Computed values

We ran r2SCAN on TcReMoSr2TlO12 (space group C2/c) and found that its weighted surface energy of the Wulff shape is 0.23 J/m^2, its largest {hkl} Wulff area fraction is 64 %, its flatness of the equilibrium crystal shape is 3.81 and its 5 nm particle formation energy is -2.180 eV atom⁻¹. When Hf20KHTe8 (space group Pm) is calculated with r2SCAN+rVV10, the weighted surface energy of the Wulff shape is 0.45 J/m^2, the largest {hkl} Wulff area fraction is 77 %, the flatness of the equilibrium crystal shape is 6.37, the particle elongation (Gibbs–Wulff construction) is 1.01, the ECS sphericity is 0.55 and the 5 nm particle formation energy is -0.333 eV atom⁻¹.